Computed values

Crystal & Symmetry & Functional & Result \\
\hline
AgCdInSe3 & C2221 & r²SCAN+rVV10 & ρ$_{calc}$ 5.69 g/cc; E$_{hull}$ (compound itself excluded from the hull) 2 meV atom⁻¹; cohesive energy per atom 3.11 eV/atom \\
orthorhombic Bi$_2$SnSr$_2$ & #71 & r²SCAN & ρ$_{calc}$ 6.79 g/cc; E$_{hull}$ (compound itself excluded from the hull) 54 meV atom⁻¹; cohesive energy per atom 3.04 eV/atom; N(E$_F$) 0.38 per eV per atom \\
Zr5Sb3S & P63/mcm & r²SCAN+rVV10 & ρ$_{calc}$ 7.58 g/cc; E$_{hull}$ (compound itself excluded from the hull) -11 meV atom⁻¹; cohesive energy per atom 5.70 eV/atom; N(E$_F$) 0.51 per eV per atom \\
monoclinic F$_8$In$_2$Zn$_3$ & #12 & r²SCAN & ρ$_{calc}$ 4.24 g/cc; E$_{hull}$ (compound itself excluded from the hull) 42 meV atom⁻¹; cohesive energy per atom 3.58 eV/atom \\